Simulation summary

Formula & Case & Theory & Remark & log10(net TOF / s⁻¹) at 150 °C, without competing reactions & log10(net TOF / s⁻¹) at 250 °C, without competing reactions & log10(net TOF / s⁻¹) at 350 °C, without competing reactions \\
\hline
amorphous Si3N4 with 4.3 NH2 and 4.3 NH per nm² & reaction [C2H2N3]* + Ru(EtCp)2 → EtCp* + [C2H2N3]Ru(EtCp) (Ru(EtCp)2 = bis(ethylcyclopentadienyl)ruthenium) at a full inhibitor layer of 1,2,4-triazole (bound by triazole + NH2* → C2H2N3* + NH3; 3.4 per nm²), less one molecule per cell,, 1.16 nm² cell, gas at 10 Pa & transition-state theory on ωB97M-V//r²SCAN+rVV10 & not checked against measurements; from a constrained structure, not a true saddle; its edge-sharing tetrahedra may be unusually reactive; one patch of a glass that a learned potential made; the final products' energy is unknown; the slab has a lower form; with estimated vibrations & -58.0 & -46.8 & -39.5 \\